Calculated properties

## Na4Pm3ErS8 (R-3m)
DFT-r2SCAN results
effective mass of electrons in the (001) plane: 0.58 m0
effective mass of electrons along the crystallographic c axis: 0.86 m0

## γ-PbGe4O9
DFT-r2SCAN results
m_e* at 7° from c: 0.83 m0
electron eff. mass (7° off the (100) normal): 8.6 m0
conduction-band effective mass along b: 21 m0

## Rb3Re2NCl10 (I4/mmm)
r²SCAN+rVV10 results
effective mass of electrons in the (001) plane: 6.8 m0
effective mass of electrons along the crystallographic c axis: 1.4 m0

## RbBaUO4 (I4mm)
r²SCAN+U results
effective mass of electrons in the (001) plane: 2.1 m0
effective mass of electrons along the crystallographic c axis: 21 m0

## CaTmCuSe2S (Cmcm)
DFT-r2SCAN results
electron m* (∥ a): 0.36 m0
conduction-band effective mass along b: 0.88 m0
effective mass of electrons along the crystallographic c axis: 1.0 m0

## C16H14CdN6S4 (P-1)
r²SCAN+rVV10 results
effective electron mass along a direction 15° from [010]: 4.8 m0
electron effective mass in a direction tilted 18 degrees from the perpendicular to the ab plane: 11 m0

## Bi2MgInO6 (R3)
DFT-r2SCAN results
effective mass of electrons in the (001) plane: 1.4 m0
effective mass of electrons along the crystallographic c axis: 3.8 m0

## Mn3Fe2Ti(PO4)6 (P1)
r²SCAN+U results
effective mass m_n* for electrons 4° away from [1−10]: 0.88 m0
effective mass m_n* for electrons 6° away from [110]: 0.95 m0
electron effective mass in a direction tilted 2 degrees from the perpendicular to the ab plane: 30 m0